DFT results

With r²SCAN+rVV10, we obtain for Au on free-standing pristine 1L 1H-MoS2 under +4% biaxial strain (tensile) (transition-state structure for through-plane migration across the sheet) a distance from the sheet's mid-plane of 0.00 Å, a Bader charge of Au of -0.06 e, a Hirshfeld moment of Au of 0.04 μB, a net spin moment of 1 μB, a shortest Au-S distance of 2.41 Å and a shortest Au-Mo distance of 2.56 Å.

Calculations on one Zn atom on free-standing monolayer h-BN with a six-atom hole (one ring) whose 6 rim atoms each carry one H (at the transition state for passing through) with r²SCAN+rVV10 yield a distance from the sheet's mid-plane of 0.26 Å, a Bader charge of Zn of 0.13 e, a Hirshfeld moment of Zn of 0.00 μB, a net spin moment of 0 μB, a shortest Zn-H distance of 2.09 Å and a deformation energy of the sheet of 0.67 eV.

Calculations on Cu single atom + V_Se(top) + V_Se(bottom), same column, in free-standing 1H-MoSe2 monolayer (at its landing site) with r²SCAN+rVV10 (remark: this method missed its lab check) yield a distance from the sheet's mid-plane of 1.94 Å.

With r²SCAN+rVV10, we obtain for single Sn atom on freestanding graphene with a V3 defect (at its landing site) (remark: this method missed its lab check) a distance from the sheet's mid-plane of 1.28 Å.

With r²SCAN+rVV10, we obtain for one Kr atom on free-standing monolayer h-BN with a triangular nine-atom hole (six B and three N) whose 9 rim atoms each carry one H (in its physisorption well) a distance from the sheet's mid-plane of 1.95 Å, a lateral distance from the defect's centre of 1.10 Å, a Bader charge of Kr of 0.00 e, a shortest distance from the guest Kr to the sheet's H of 2.98 Å, a shortest distance from the guest Kr to the sheet's N of 3.61 Å and a largest displacement of an atom of the sheet of 0.04 Å.

Calculations on one Nb adatom on freestanding monolayer h-BN with a ring vacancy of six atoms whose 6 edge atoms each bear one H (at its landing site) with r²SCAN+rVV10 (remark: this method missed its lab check) yield a distance from the sheet's mid-plane of 0.20 Å.

Calculations on single Nb atom on freestanding graphene with a V3 defect (at its landing site) with r²SCAN+rVV10 (remark: this method missed its lab check) yield a distance from the sheet's mid-plane of 0.12 Å.

With r²SCAN+rVV10, we obtain for single In atom on free-standing graphene with a six-atom vacancy (one ring removed) whose 6 edge atoms are substituted by O (at its landing site) (remark: this method missed its lab check) a distance from the sheet's mid-plane of 0.45 Å.